DFT results

r2SCAN gives an intermetallic La2Ni2Ga3Al(100) slab in Cmmm, orthorhombic (8.5 Å film) (remark: doubtful: it includes the strain energy of another functional's geometry) a surface energy of 1.37 J/m².